Computed values

## Sr4Ga3Sn (Pmm2)
r2SCAN results
universal anisotropy: 0.31

## Ca2Ir3O9 (Im-3)
r2SCAN results
universal anisotropy: 0.41

## La6Ru2RhAu (R3)
r2SCAN results
universal anisotropy: 0.39

## Y2MgZn (P4/mmm)
r2SCAN results
universal anisotropy: 1.4

## Sc2MgMn (P4/mmm)
r2SCAN results
universal anisotropy: 1.6

## La5Si2P2 (Cmce)
r2SCAN+rVV10 results
universal anisotropy: 0.74

## Sr7Os4O19 (C2/m)
r2SCAN results
universal anisotropy: 0.26

## Co3Pt2Ga8 (Cmmm)
r2SCAN results
universal anisotropy: 0.28

## Co8IrS8 (Fm-3m)
r2SCAN results
universal anisotropy: 0.35

## Ba2AgZnN (P21/m)
r2SCAN+rVV10 results
universal anisotropy: 1.1

## Ir5In2B4 (Cm)
r2SCAN results
universal anisotropy: 1.4

## MgNiRhIn (F-43m)
r2SCAN results
universal anisotropy: 5.5

## Ti3NiIr2Zn2Al (Amm2)
r2SCAN results
universal anisotropy: 0.02

## PdSbO4 (I41md)
r2SCAN results
universal anisotropy: 4.3

## Sc8Ru2Al (Imm2)
r2SCAN results
universal anisotropy: 1.8

## Sc3Co2Cu (P4/mmm)
r2SCAN results
universal anisotropy: 0.14

## ScCo4Zn (F-43m)
r2SCAN results
universal anisotropy: 0.71

## MgIrZn (Imma)
r2SCAN results
universal anisotropy: 0.48

## Hf2Co3Al (P63/mmc)
r2SCAN results
universal anisotropy: 1.5

## La6NiRhIn2 (P-1)
r2SCAN results
universal anisotropy: 0.77

## Ni5SnS (P4/mmm)
r2SCAN results
universal anisotropy: 0.14

## Ti2NbCo (P4/mmm)
r2SCAN results
universal anisotropy: 2.7

## Ba2Pt4Ga3Sn (P-4m2)
r2SCAN results
universal anisotropy: 1.9

## Pd3Pt (I4/mmm)
r2SCAN results
universal anisotropy: 0.53